Hg<sub>3</sub>ZnS<sub>3</sub>Se in R3m, no. 160 was studied in r²SCAN, where its volume equals 25 Å³/atom.

W<sub>3</sub>Ta<sub>4</sub> in P6/mmm, no. 191 was studied in SevenNet-l3i5 (machine-learned potential), where its volume equals 18 Å³/atom.